| Compound | Symmetry | Case | Method | Remark | E_vac − EF [eV] |
|---|---|---|---|---|---|
| hexagonal Cu5In | P-62m, hexagonal | (10-10)-oriented surface, slab thickness = 15.9 Å | HISS | - | 4.29 |
| Ca3Pd4Sn2 | C2/m | (010) surface, 4.5 Å film | HISS | - | 2.74 |
| orthorhombic Ta6RhPt5 | Immm, orthorhombic | (001)-oriented surface, slab thickness = 17.8 Å | HSE06 hybrid DFT | - | 4.50 |
| AgIn5 | Cmmm | (010) surface, 13.1 Å film | HSE06 hybrid DFT | - | 4.20 |
| Nb2Co7 | - | film with its surfaces parallel to the (001) planes, thickness ~12 Å, Ru replacing the outermost Co atoms | HSE06 hybrid DFT | doubtful | 4.83 |
| orthorhombic Rh2Si | Pnma, orthorhombic | (001)-oriented surface, slab thickness = 11.1 Å | HSEsol | - | 4.80 |
| monoclinic Ta2Se3 | P21/m, monoclinic | (010)-oriented surface, slab thickness = 8.4 Å | DFT (PBEsol) | - | 4.49 |
| cubic MgYPdAg | F-43m, cubic | (110)-oriented surface, slab thickness = 16.8 Å | r2SCAN+D3(BJ) | - | 3.35 |